Computed values

PBEsol gives tetragonal PtCo3Al4 [P4/mmm] a volume per atom of 12.0 Å³ per atom.
PBEsol predicts that tetragonal Ag2HgSnS4 [I-42m] has a bulk modulus B_0 of 62 GPa.